{"formula": "tetragonal Nb2ScLuO8", "sg": "I-4m2, no. 119", "xc": "DFT-LDA", "CBM effective mass [m0]": 0.99}
{"formula": "tetragonal Li2Cs2SeTe", "sg": "P4mm, no. 99", "xc": "r²SCAN", "remark": "doubtful", "CBM effective mass [m0]": 0.63}
{"formula": "monoclinic Rb2SeBr4I2", "sg": "C2/m, no. 12", "xc": "r²SCAN+D4+SOC", "remark": "doubtful", "CBM effective mass [m0]": 0.35}
{"formula": "tetragonal ZnCdMg2Te4", "sg": "P-42m, no. 111", "xc": "r²SCAN", "CBM effective mass [m0]": 0.16}
{"formula": "KAg2PO4", "sg": "I-42m", "xc": "r²SCAN+D4", "CBM effective mass [m0]": 0.42}
{"formula": "triclinic In2Au2TeSe3", "sg": "P1, no. 1", "xc": "GGA-PBEsol", "CBM effective mass [m0]": 0.42}
{"formula": "K2TlAsF6", "sg": "R3", "xc": "MS-PBEl", "CBM effective mass [m0]": 0.92}
{"formula": "trigonal TiBaAsPS8", "sg": "P3, no. 143", "xc": "GGA-PBEsol", "CBM effective mass [m0]": 0.97}
{"formula": "Li2MgSnSe2Te2", "sg": "C2", "xc": "GGA-PBEsol", "CBM effective mass [m0]": 0.20}
{"formula": "Cu2AlBSe4", "sg": "I-4", "xc": "r²SCAN+SOC", "CBM effective mass [m0]": 0.16}
{"formula": "orthorhombic Ga3In2P4As", "sg": "Imm2, no. 44", "xc": "r²SCAN", "CBM effective mass [m0]": 0.09}
{"formula": "trigonal MnPbCs2Br6", "sg": "P-3m1, no. 164", "xc": "GGA-PBEsol", "CBM effective mass [m0]": 1.53}
{"formula": "Ca3SeC3", "sg": "Cmmm", "xc": "MS1", "CBM effective mass [m0]": 0.43}
{"formula": "triclinic AlPS2Te2", "sg": "P1, no. 1", "xc": "mTASK", "CBM effective mass [m0]": 0.77}
{"formula": "RbBiSeTe", "sg": "R3m", "xc": "HSE", "CBM effective mass [m0]": 0.17}
{"formula": "rhombohedral Zn3Ca2Se5", "sg": "R3m, no. 160", "xc": "GGA-PBEsol", "CBM effective mass [m0]": 0.14}
{"formula": "rhombohedral Pb4S2SeTe", "sg": "R3m, no. 160", "xc": "DFT-LDA", "remark": "doubtful: the gap is so narrow that the bands may be inverted", "CBM effective mass [m0]": 0.11}
{"formula": "CaLi4P2", "sg": "R-3m", "xc": "r²SCAN+SOC", "CBM effective mass [m0]": 0.45}
{"formula": "orthorhombic As2ZrO5", "sg": "Cmc21, no. 36", "xc": "optB86b-vdW", "CBM effective mass [m0]": 1.05}
{"formula": "cubic SnRhZrLi", "sg": "F-43m, no. 216", "xc": "LDA (VWN)", "CBM effective mass [m0]": 2.89}
{"formula": "orthorhombic Mg4CdS2Se3", "sg": "Imm2, no. 44", "xc": "r²SCAN", "CBM effective mass [m0]": 0.23}
{"formula": "monoclinic Cu2MgSiS2Se2", "sg": "C2, no. 5", "xc": "r²SCAN", "CBM effective mass [m0]": 0.22}
{"formula": "tetragonal In2Zn5S8", "sg": "I-4m2, no. 119", "xc": "r²SCAN", "CBM effective mass [m0]": 0.20}
{"formula": "cubic SnSr3Se4", "sg": "Pm-3m, no. 221", "xc": "GGA-PBEsol", "CBM effective mass [m0]": 0.10}